Computed values

Cd4FeOSe4 in I-4 was studied in r2SCAN+rVV10, where its calculated energy band gap equals 0.00 eV. A neutral O interstitial in EuFe4P12 in Im-3 (34-atom cell) was studied in PBEsol, where its density of states within about 0.4 eV of the Fermi energy equals 0.522 states/eV per atom, its spin polarization around the Fermi energy equals 55.83 %, its total magnetic moment per cell equals 12.26 μ_B and its max. atomic spin moment m_s equals 6.525 μ_B. a (112̄0)-oriented KHBr₂ surface in P6₃/mmc (5.1 Å slab) was studied in r2SCAN+rVV10, where its E_vac − E_CBM equals 1.52 eV. Within HSE06, a substitutional hafnium impurity at the cobalt site in L12 TaCo₃ in Pm3̄m (substitution level 1/24) is found to have a density of states within about 0.4 eV of the Fermi energy of 0.338 states/eV per atom. a (1 1 0)-oriented K₃NbO₂S₂ surface in Fmm2 (6.9 Å slab) was studied in r2SCAN, where its γ_surf equals 0.30 J/m^2. A substitutional lithium impurity at the tin site in Pb₃SnSe₂Te₂ in P4mm (substitution level 1/4) was studied in optB88-vdW (remark: doubtful: it includes the strain energy of another functional's geometry), where its energy of substitution equals -0.77 eV. WMo₃S₂Te₆ in Pm was studied in optB88-vdW, where its density of states within about 0.4 eV of the Fermi energy equals 0.350 states/eV per atom. Neutral nitrogen at an interstitial site in Mg₇In in C2/m (32-atom supercell) was studied in r2SCAN+SOC, where its density of states within about 0.4 eV of the Fermi energy equals 0.374 states/eV per atom. Within mBEEF, a substitutional mercury impurity at the gallium site (site 2 of 6) in a sheet of Ga₆Te₅Se (substitution level 1/18) (remark: doubtful: it includes the strain energy of another functional's geometry) is found to have an energy of substitution of 1.22 eV. Within r2SCAN, neutral tin on the silicon site (3-fold site) in GeSi₂C₂Sn in P6₃mc (36-atom supercell) is found to have a density of states within about 0.4 eV of the Fermi energy of 0.121 states/eV per atom. Within r2SCAN, the (010) surface of BaZnGa in Pnma (9.7 Å film) is found to have a work function of 2.38 eV. Within r2SCAN, the (11-20) surface of HfZr3Sb2P2 in P3m1 (7.6 Å film) is found to have a density of states within about 0.2 eV of the Fermi energy of 0.540 states/eV per atom. Within PET-MAD-S 1.6 (machine-learned potential), IrPt₈ in I4/mmm is found to have a G_VRH of 52.10 GPa, a modulus of elasticity (Hill average) of 145.4 GPa, an elastic stiffness constant C11 of 309.2 GPa, an elastic stiffness constant C12 of 181.6 GPa, an elastic stiffness constant C13 of 203.6 GPa and an elastic stiffness constant C33 of 284.9 GPa. Within SevenNet-l3i5 (machine-learned potential), CrMo₃C₂ in Fmm2 is found to have a maximum zone-centre phonon frequency ω_max of the modelled cell of 514.6 cm⁻¹ and an excess enthalpy over a mechanical mixture of I4/mcm Cr₂C and I4/mcm Mo₂C of 76.17 meV/atom. CuSO₄ in P4̄2c was studied in HSE12, where its max. atomic spin moment m_s equals 0.848 μ_B. As measured, CuSO4 (CuSO4 type, Pnma) has an ordered moment of 0.8 μB (for Cu, neutron diffraction). The (11-20) surface of SrPtTeO6 in P312 (7.9 Å film) was studied in HSE06, where its mean nearest-neighbor separation equals 1.953 Å, its film thickness (nucleus to nucleus) equals 7.246 Å and its shortest nearest-neighbor distance equals 1.810 Å. Within EAM (force field), CoPd₃Ni₃ in Imm2 is found to have a G_VRH of 48.93 GPa, a modulus of elasticity (Hill average) of 133.2 GPa, a Poisson's ratio (Voigt–Reuss–Hill average) of 0.362, an aggregate compressional wave velocity V_P of 4.696 km s⁻¹, a transverse elastic wave velocity in the polycrystal of 2.186 km s⁻¹ and a θ_D from the mean sound velocity of 313.0 K. Within SevenNet-l3i5 (machine-learned potential), BaAu₂SnS₄ in I222 is found to have a G_VRH of 6.96 GPa, a modulus of elasticity (Hill average) of 19.01 GPa, a Poisson's ratio (Voigt–Reuss–Hill average) of 0.365, an aggregate compressional wave velocity V_P of 2.383 km s⁻¹, a transverse elastic wave velocity in the polycrystal of 1.099 km s⁻¹ and a θ_D from the mean sound velocity of 121.4 K. GeSiCSn in Pmm2 was studied in r2SCAN+D3(BJ), where its density of states within about 0.2 eV of the Fermi energy equals 0.147 states/eV per atom. Within BEEF-vdW, ordered Mg₀.₂Cd₀.₈Se in I4̄ (remark: doubtful: it includes the strain energy of another functional's geometry) is found to have a formation enthalpy of -0.74 eV atom⁻¹. a (0 0 1)-oriented CsC₂N₅ surface in C2/c (12.0 Å slab) was studied in HSE06, where its IP equals 7.43 eV. Within r2SCAN, a (112̄0)-oriented ZrTaCSn surface in P3̄m1 (8.2 Å slab) is found to have a γ_surf of 1.99 J/m^2. Ti substituting for Zr (site 3 of 3) in Zr10Ga6C in P-31m (10% Ti) was studied in r2SCAN+SOC, where its density of states within about 0.4 eV of the Fermi energy equals 0.754 states/eV per atom. Within PBEsol, a substitutional zirconium impurity at the tantalum site in HfTaN in P4/nmm (substitution level 1/8) is found to have a density of states within about 0.4 eV of the Fermi energy of 0.461 states/eV per atom.